Crystal & Theory & Remark & Result \\
\hline
monolayer PtSe$_2$ stacked on monolayer PtSeS & r²SCAN+rVV10 & - & interfacial binding energy (E$_b$) 15.2 meV/Å^2; interlayer spacing 3.33 angstrom; interface dipole potential step -0.156 eV \\
monolayer BiTeBr stacked on monolayer MoSe$_2$ & r²SCAN+rVV10 & - & interfacial binding energy (E$_b$) 12.6 meV/Å^2; interlayer spacing 3.49 angstrom; interface dipole potential step 0.0267 eV \\
monolayer HfSeS stacked on monolayer PdSe$_2$ & r²SCAN+rVV10 & - & interfacial binding energy (E$_b$) 13.8 meV/Å^2; interlayer spacing 3.25 angstrom; interface dipole potential step 0.0439 eV \\
monolayer CF stacked on monolayer arsenene & r²SCAN+rVV10 & - & interfacial binding energy (E$_b$) 12.0 meV/Å^2; interlayer spacing 3.19 angstrom \\
monolayer BN stacked on monolayer MgAl$_2$S$_4$ & r²SCAN+rVV10 & - & interfacial binding energy (E$_b$) 14.0 meV/Å^2; interlayer spacing 3.58 angstrom; interface dipole potential step -0.0599 eV \\
monolayer BiTeCl stacked on monolayer WSTe & r²SCAN+rVV10 & unreliable, as it has next to no gap & interfacial binding energy (E$_b$) 13.8 meV/Å^2; interlayer spacing 3.55 angstrom; interface dipole potential step 0.748 eV \\
monolayer WSe$_2$ stacked on monolayer PtTeSe & r²SCAN+rVV10 & - & interfacial binding energy (E$_b$) 16.2 meV/Å^2; interlayer spacing 3.49 angstrom; interface dipole potential step -0.147 eV \\
monolayer PtSeTe stacked on monolayer MoSSe & r²SCAN+rVV10 & - & interfacial binding energy (E$_b$) 15.9 meV/Å^2; interlayer spacing 3.70 angstrom; interface dipole potential step -0.0505 eV \\